DFT results

gas-phase reaction Al(CH3CH(CH2)CH3)2Cl → AlCl + CH3CH(CH3)CH2CH2CH(CH3)CH3
functional: ωB97M-V//PBE0-D3(BJ) in PySCF
remark: not checked against measurements
heat of reaction, ΔH, at 298 K: 87.0 kJ/mol